According to DFT-r2SCAN, cubic cesium strontium calcium hydride (Cs2SrCaH6) in Fm-3m has a lowest optical-branch frequency at the BZ center (negative for an imaginary mode) of 57.36 cm-1.

At the DFT-r2SCAN level, rhombohedral niobium gold carbide (Nb2AuC) in R-3m shows a lowest optical-branch frequency at the BZ center (negative for an imaginary mode) of 74.74 cm-1.

According to DFT-PBEsol, GaB2 in P6/mmm (on the lattice of AlB2) has a lowest optical-branch frequency at the BZ center (negative for an imaginary mode) of 181.0 cm-1.

According to DFT-r2SCAN, monoclinic Be2SnGeBi2As2 in C2 has a lowest optical-branch frequency at the BZ center (negative for an imaginary mode) of 58.37 cm-1.

At the DFT-r2SCAN level, tetragonal TaNbCu3Ru3 intermetallic in P4mm (cell parameters taken from TaNbCu3Al3) shows a lowest optical-branch frequency at the BZ center (negative for an imaginary mode) of 88.48 cm-1.

At the MACE-MPA-0 (machine-learned potential) level, Heusler Co2FeGe in Fm-3m shows a lowest optical-branch frequency at the BZ center (negative for an imaginary mode) of 191.0 cm-1.

According to DFT-PBEsol, NaAlSe2 in R3m has a lowest optical-branch frequency at the BZ center (negative for an imaginary mode) of 110.2 cm-1, an average high-frequency dielectric constant of 6.515, an average lattice thermal conductivity at 300 K of 3.798 W m-1 K-1, a κ_L (⊥ c, 300 K) of 4.762 W m-1 K-1, a c-axis lattice thermal conductivity at 300 K of 1.871 W m-1 K-1 and a lattice thermal conductivity (κ_xx + κ_yy + κ_zz)/3 at 300 K with one isotope per element of 3.851 W m-1 K-1.

At the DFT-PBEsol level, CsKTe in P4/nmm shows a lowest optical-branch frequency at the BZ center (negative for an imaginary mode) of 37.11 cm-1, an average high-frequency dielectric constant of 4.074 and a mean long-wavelength refractive index of 2.018.